First-principles data

Sn$_{7}$Se$_{2}$Te$_{5}$ [C2/m, No. 12], shear strain of +4.5% between the [100] and [010] directions
functional: DFT (r2SCAN)
remark: doubtful: differences from other cells or methods may come from unequal k-meshes, smearings or other settings; without LO-TO splitting
highest Γ-point phonon frequency: 131 cm⁻¹

LuRb$_{2}$SbTe$_{4}$ [P2/m, No. 10]
functional: MGGAC
remark: doubtful
directional harmonic mean hole mass ⟨1/m$_{h}$*⟩⁻¹: 0.438 m_e

GaCo$_{2}$LiS$_{4}$ [I$\bar{4}$2m, No. 121]
functional: PBEsol+U
calculated band gap E$_{g}$: 1.97 eV

Ag2Al2STeSe2 [C2]
functional: DFT (r2SCAN)
average volume per atom: 25.1 Å3/atom

YPdSi2 [R-3m]
functional: DFT (PBEsol)
frequency of the lowest Γ-point optical mode (negative values denote imaginary frequencies): 136.8 cm⁻¹
ρ$_{ph}$(300 K) in the ab plane: 20.16 micro-ohm cm
phonon-limited electrical resistivity ρ$_{c}$ at 300 K: 24.00 micro-ohm cm
λ$_{e}$-ph: 0.461
average distance an electron travels between collisions at 300 K: 7.763 nm

ZrLi$_{2}$GeN$_{2}$O$_{2}$ [Pmm2, No. 25]
functional: DFT (LDA)
remark: doubtful: it includes the strain energy of another functional's geometry
ΔE$_{f}$: -1.78 eV atom⁻¹

Ga$_{2}$In$_{2}$PSbAsN [Pm, No. 6]
functional: r2SCAN+SOC
mixing enthalpy with respect to Pm In$_{2}$Ga$_{2}$PSbAs$_{2}$ and Pm In$_{2}$Ga$_{2}$PSbN$_{2}$: 41.90 meV atom⁻¹

BiAgBaSeS$_{2}$ [Pm, No. 6]
functional: MS2
remark: doubtful: it includes the strain energy of another functional's geometry
mixing enthalpy with respect to P21/m BaAgBiSe$_{3}$ and P21/m BaAgBiS$_{3}$: 13.86 meV atom⁻¹

YTeBr [Pmmn, No. 59]
functional: DFT (LDA)
average volume per atom: 32.3 Å3/atom

VGeO4 [I-4], -2% uniaxial strain along [001]
functional: hybrid DFT (HSE06)
calculated band gap E$_{g}$: 2.71 eV

LiRuCl6 [R-3]
functional: hybrid DFT (HSE06)
remark: not the ground state
incompressibility: 13 GPa

ZrGe2N4 [R3m]
functional: mBJ
calculated band gap E$_{g}$: 1.95 eV